## disordered RuO$_2$ on Ru(0001) with an OH density of 3.8 nm⁻² (ruthenium native-oxide model), reaction Ta(NMe2)5 → C10H29N5Ta* + H* (by C-H scission; Ta(NMe2)5 = pentakis(dimethylamido)tantalum), simulation cell cross-section 1.57 nm²
r2SCAN+rVV10 results
remark: one patch of a glass that a learned potential made; other bonds change too
C–H separation at the saddle point for the bond that breaks: 1.64 Å
lower limit of the transition-state imaginary frequency: 421 cm⁻¹

## bare cubic-phase TaN(100) with a distortion, reaction Ru(dmbd)(CO)3 → C9H9O3Ru* + H* (by C-H scission, on the surface's metal atoms; Ru(dmbd)(CO)3 = tricarbonyl(2,3-dimethylbutadiene)ruthenium), simulation cell cross-section 1.54 nm²
r2SCAN+rVV10 results
remark: a structure isn't fully relaxed; other bonds change too; the ideal slab's distortion is peculiar to this cell
C–H separation at the saddle point for the bond that breaks: 1.61 Å
lower limit of the transition-state imaginary frequency: 644 cm⁻¹
ZPE correction to the transition-state energy, relative to the separated reactants: -0.19 eV

## bare Mo(110), reaction CoCp(CO)2 → C7H4CoO2* + H* (by C-H scission; CoCp(CO)2 = dicarbonyl(cyclopentadienyl)cobalt), 1.12 nm² cell
r2SCAN+rVV10 results
C–H separation at the saddle point for the bond that breaks: 1.47 Å
lower limit of the transition-state imaginary frequency: 900 cm⁻¹
ZPE correction to the transition-state energy, relative to the separated reactants: -0.32 eV

## bare Ru(0001), reaction Mn(EtCp)2 → C14H17Mn* + H* (by C-H scission; Mn(EtCp)2 = bis(ethylcyclopentadienyl)manganese), 1.01 nm² cell
r2SCAN+rVV10 results
remark: crowded by its periodic images
C–H separation at the saddle point for the bond that breaks: 1.54 Å
lower limit of the transition-state imaginary frequency: 853 cm⁻¹
ZPE correction to the transition-state energy, relative to the separated reactants: -0.24 eV

## bare platinum(111), reaction Ru(EtCp)(NC4H4) → C11H12NRu* + H* (by C-H scission; Ru(EtCp)(NC4H4) = (ethylcyclopentadienyl)(pyrrolyl)ruthenium), simulation cell cross-section 1.07 nm²
r2SCAN+rVV10 results
remark: its electronic state is in doubt
C–H separation at the saddle point for the bond that breaks: 1.56 Å
lower limit of the transition-state imaginary frequency: 829 cm⁻¹
ZPE correction to the transition-state energy, relative to the separated reactants: -0.19 eV

## bare iridium(111), reaction Hf(NMe2)4 → C8H23HfN4* + H* (by C-H scission; Hf(NMe2)4 = tetrakis(dimethylamido)hafnium), simulation cell cross-section 1.02 nm²
r2SCAN+rVV10 results
remark: crowded by its periodic images
C–H separation at the saddle point for the bond that breaks: 1.45 Å
lower limit of the transition-state imaginary frequency: 760 cm⁻¹
ZPE correction to the transition-state energy, relative to the separated reactants: -0.03 eV

## clean (100) surface of TiN, reaction Mn(EtCp)2 → C14H17Mn* + H* (by C-H scission, on the surface's metal atoms; Mn(EtCp)2 = bis(ethylcyclopentadienyl)manganese), simulation cell cross-section 1.16 nm²
r2SCAN+rVV10 results
remark: crowded by its periodic images
C–H separation at the saddle point for the bond that breaks: 1.69 Å
lower limit of the transition-state imaginary frequency: 223 cm⁻¹

## H-covered Co(0001) (1 ML, fcc sites), reaction Ru(EtCp)2 → C14H17Ru* + H* (by C-H scission; Ru(EtCp)2 = bis(ethylcyclopentadienyl)ruthenium), simulation cell cross-section 0.84 nm²
r2SCAN+rVV10 results
remark: crowded by its periodic images
C–H separation at the saddle point for the bond that breaks: 1.86 Å
lower limit of the transition-state imaginary frequency: 649 cm⁻¹
ZPE correction to the transition-state energy, relative to the separated reactants: -0.17 eV